Computed values

amorphous form of InGaZnO$_{4}$, O atom (bonded to 2 In, 1 Ga and 1 Zn; 3.31 Å from the defect) at an O vacancy holding two H (charge 0; as two H on metals; the missing O was bonded to 1 In, 1 Ga and 1 Zn; nearest metals Ga at 1.8 Å, Zn at 2.2 Å, In at 2.3 Å, Zn at 2.8 Å and Ga at 3.6 Å)
functional: r²SCAN
remark: not checked against measurements; a learned potential made the glass; includes a lasting rearrangement of the glass; with the core hole its sign may differ
initial-state contribution to the O 1s binding energy shift from the average over O atoms in the defect-free film: 0.17 eV
initial-state ΔBE(O 1s) vs. the same atom without the defect: -0.08 eV

amorphous oxide with a metal composition of In:Ga:Zn = 3:1:2, O atom (bonded to 2 In and 2 Zn; to 1 In and 3 Zn without the defect; 3.42 Å from the defect) at interstitial H (charge +1; as a hydroxyl; nearest metals Zn at 2.5 Å, Ga at 2.5 Å, In at 2.6 Å, In at 2.8 Å and In at 2.9 Å)
functional: r²SCAN
remark: not checked against measurements; a learned potential made the glass; without the cell's charged background, about 0.2 eV higher per unit of positive charge; with the core hole its sign may differ
initial-state contribution to the O 1s binding energy shift from the average over O atoms in the defect-free film: -0.15 eV
initial-state ΔBE(O 1s) vs. the same atom without the defect: 0.59 eV

amorphous oxide with a metal composition of In:Ga:Zn = 4:2:3, O atom (bonded to 2 In and 1 Zn; 3.69 Å from the defect) at interstitial H (charge -1; as a hydroxyl; nearest metals Zn at 2.7 Å, Ga at 2.7 Å, Zn at 2.7 Å, In at 2.8 Å and In at 3.0 Å)
functional: r²SCAN
remark: not checked against measurements; a learned potential made the glass; metals trap two of the electrons, and in HSE06 such forms are almost never as stable as charge +1; includes a lasting rearrangement of the glass; without the cell's charged background, about 0.2 eV higher per unit of positive charge; with the core hole its sign may differ
initial-state contribution to the O 1s binding energy shift from the average over O atoms in the defect-free film: -0.43 eV
initial-state ΔBE(O 1s) vs. the same atom without the defect: -0.11 eV